DFT results

- tetragonal (P42/nmc) ZrO2 with Al on 12.5% of the cation sites and compensating vacancies on 3.12% of the O sites, stress-free, one quasi-random Zr28Al4O62 cell: HSE06 on r2SCAN+rVV10 geometries (remark: the same calculation in r2SCAN+rVV10 missed its lab check; the polar phase is strongly distorted; the tetragonal cell is distorted, and is tetragonal only on average) energy relative to the polar Pca21 phase -29.4 meV per formula unit
- monoclinic (P21/c) ZrO2 with Lu on 6.25% of the cation sites and Nb on 6.25% of the cation sites, stress-free, one quasi-random Zr28Lu2Nb2O64 cell: r2SCAN+rVV10 (remark: not checked against measurements) energy relative to the polar Pca21 phase -30.4 meV per formula unit